Q: What does r2SCAN+U give for orthorhombic Tm2Mo2O7 in No. 36 (remark: 4f moments left out)?
A: The net magnetization is 0.0 μB/atom.

Task: estimate the r2SCAN+rVV10 result for KPo4Te3 in P4/mmm.
Answer: net magnetization 0.0 μB/atom